- MoFeIr2 (P4/mmm), -1.2% uniaxial strain along [001]: DFT-HSE06 calculated E_gap 0.00 eV
- NbAg₅ (P4/mmm): DFT-PBEsol calculated E_gap 0.00 eV
- InGeSb (Cm): HISS calculated E_gap 0.00 eV
- Fe₇Al (I4/mmm), ε_biax = +3.6% in the (001) plane, all other strains zero: DFT-HSE06 calculated E_gap 0.00 eV